formula	space group	method	enthalpy of formation [eV/atom]
DyIr4Ge2	P4_2/mnm, tetragonal	PBE	-0.52